amorphous InGaZnO4, O atom (neighbours Ga at 1.84 Å (which has 4 O), Ga at 1.93 Å (4 O), Zn at 2.11 Å (5 O), In at 2.39 Å (4 O); 2.43 Å from the defect) at an O vacancy holding one H (charge +1; as H on metal; the missing O was bonded to 3 In and 1 Ga; nearest metals In at 1.9 Å, In at 2.1 Å, Ga at 2.4 Å, In at 2.4 Å and Ga at 3.3 Å) | HSE06 on r²SCAN geometries (remark: such values missed their lab check; a learned potential made the glass; includes a lasting rearrangement of the glass) | nuclear quadrupole coupling constant C_Q of ¹⁷O -3.42 MHz | quadrupolar asymmetry 0.39